Calculated properties

compound; symmetry; system; functional; remark; result; observed
V2Au3(110) slab; P4/nmm, tetragonal; film 9.3 angstroms in thickness; r2SCAN; "not the ground state; doubtful"; highest spin moment of any atom 2.469 μ_B; -
perovskite SmRhO3(001) slab; -; film 8.0 angstroms in thickness; PBEsol; -; highest spin moment of any atom 5.060 μ_B; -
beta-NaFeO2-type MgSiN2; -; rhenium on the magnesium site, 25% Re-doped; r²SCAN+D3(BJ)-ATM; doubtful: differences from other cells or methods may come from unequal k-meshes, smearings or other settings; highest spin moment of any atom 0.451 μ_B; -
Fr2VBr6; Fm-3m, cubic; -; rMS-RPBEl; -; highest spin moment of any atom 1.208 μ_B; -
Rh4CoAl5(101) slab; P4/mmm, tetragonal; film 11.6 angstroms in thickness; LDA; -; highest spin moment of any atom 0.004 μ_B; -
TlCuBiCl6; C2, monoclinic; -; HSE06; -; highest spin moment of any atom 0.661 μ_B; -
VTe2; R3m; sheet, 1 layer; rev-vdW-DF2; -; highest spin moment of any atom 0.987 μ_B; -
Eu2O2S; P-3m1; (10-11) surface, 8.9 Å film; HISS; -; highest spin moment of any atom 5.950 μ_B; -
CaCu2O3; Pmmn, orthorhombic; nickel on the calcium site, on 1 of 8 sublattice sites; HSE06; -; highest spin moment of any atom 1.735 μ_B; -
WMn2Si; P4/mmm, tetragonal; aluminum on the silicon site, on 1 of 8 sublattice sites; SCAN+rVV10; -; highest spin moment of any atom 0.093 μ_B; -
RuPb3O6; Cmc21; -; rVV10; -; highest spin moment of any atom 0.843 μ_B; -
β-Cu3V2O8; -; -; r²SCAN+rVV10; not the ground state; highest spin moment of any atom 0.678 μ_B; -
Cs4IrS3O; P1, triclinic; -; PBEsol; not the ground state; "highest spin moment of any atom 1.022 μ_B; mixing energy relative to Cs4IrO4 and Cs4IrS4 in the C2/m structure 18.51 meV/atom"; -
RbLiRhF6(11-20) slab; P312, trigonal; film 10.5 angstroms in thickness; r2SCAN; -; highest spin moment of any atom 0.633 μ_B; -
AgNiO2(100) slab; C2/m, monoclinic; film 15.6 angstroms in thickness; r2SCAN; -; highest spin moment of any atom 0.827 μ_B; -
PbFCl-type NdSF; -; -; HSE12s; -; highest spin moment of any atom 2.856 μ_B; -
BiCo2F9; P321; -; r²SCAN+rVV10; not the ground state; highest spin moment of any atom 3.194 μ_B; -
Mg2CdZnTe4; I-42m; Sb substituting for Cd, 1 in 4; TASK; -; highest spin moment of any atom 0.329 μ_B; -
MnGa2O4(010) slab; C2/m, monoclinic; film 4.5 angstroms in thickness; HISS; not the ground state; highest spin moment of any atom 4.476 μ_B; -
4Hb-TaS2; P63/mmc, hexagonal; gadolinium on the tantalum site (site 2 of 2), 25% Gd-doped; HSEsol; -; highest spin moment of any atom 7.006 μ_B; -
MoInO4(010) slab; Cmmm, orthorhombic; film 6.8 angstroms in thickness; GAM; -; highest spin moment of any atom 0.989 μ_B; -
Ba4GeBr4; C2/m, monoclinic; neutral germanium antisite on the bromine site (5-fold site), 27-site supercell; PBE0-1/3; -; highest spin moment of any atom 0.548 μ_B; -
CrAuF6; R-3, rhombohedral; neutral chromium vacancy defect, 32-site supercell; r2SCAN; -; highest spin moment of any atom 1.861 μ_B; -
Cs2VF4(100) slab; I4/mmm, tetragonal; film 8.5 angstroms in thickness; r2SCAN; not the ground state; highest spin moment of any atom 2.410 μ_B; -
BaCo2F6; P-31m, trigonal; -; r²SCAN+rVV10; -; highest spin moment of any atom 2.696 μ_B; -
CaI2; R-3m, rhombohedral; sulfur on the iodine site, on 1 of 24 sublattice sites; r2SCAN; doubtful: differences from other cells or methods may come from unequal k-meshes, smearings or other settings; highest spin moment of any atom 0.679 μ_B; -
VGeSb(100) slab; P4/nmm, tetragonal; film 3.6 angstroms in thickness; HSEsol; -; highest spin moment of any atom 2.115 μ_B; -
Cs2NiCl5(100) slab; I4mm, tetragonal; film 18.0 angstroms in thickness; HISS; -; highest spin moment of any atom 1.075 μ_B; -
Fe; Fm-3m, cubic; -; HSE06; doubtful; highest spin moment of any atom 2.900 μ_B; Fe (γ (fcc)): ordered moment 0.7 μB (for Fe, precipitates in fcc copper, 1.5-4.6 K, neutron diffraction)
Sc6ReO12; R-3, rhombohedral; -; MVS; -; highest spin moment of any atom 0.759 μ_B; -
VSn3SSe7; Pm; sheet, 2 layers; HISS; -; highest spin moment of any atom 1.517 μ_B; -
Cs4RuO4(001) slab; I4/m, tetragonal; film 5.9 angstroms in thickness; PBEsol; not the ground state; highest spin moment of any atom 1.053 μ_B; -